Formula  Space group  System  Functional  Work function Φ [eV]
orthorhombic RuCo4Ni  Amm2, No. 38  (110)-oriented surface, 4.3 Å thick layer  WC  4.33
orthorhombic Mg3LaY2Ir3  Amm2, No. 38  (010)-oriented surface, 18.8 Å thick layer  HSE06 hybrid DFT  2.95
CoNiCu2  R-3m  (11-20) surface, 4.9 Å film  optB88-vdW  4.46
rhombohedral HfZrTi2N4  R-3m, No. 166  (11-20)-oriented surface, 7.8 Å thick layer  BLYP  2.39
Z phase (NbCrN)  -  (101)-oriented surface, 5.5 Å thick layer  r2SCAN meta-GGA  4.22
inverse Heusler Fe2CoGe  -  (110)-oriented surface, 8.0 Å thick layer  r2SCAN meta-GGA  4.62
tetragonal Ti2NbCN2  I4mm, No. 107  (100)-oriented surface, 7.6 Å thick layer  DFT (PBEsol)  3.38
NiCd3  Pm-3m  (111) surface, 7.1 Å film  r2SCAN meta-GGA  4.39
rhombohedral BaNiCu2  R-3m, No. 166  (11-20)-oriented surface, 4.2 Å thick layer  r2SCAN+rVV10  3.42
trigonal TaTi2C3  P-3m1, No. 164  (10-10)-oriented surface, 10.7 Å thick layer  optB88-vdW  4.23
tetragonal TaW4Mo4  I4/mmm, No. 139  (100)-oriented surface, 14.2 Å thick layer  DFT (PBEsol)  4.10
tetragonal SnZn2Sb2  I4cm, No. 108  (100)-oriented surface, 8.3 Å thick layer  DFT (PBEsol)  4.82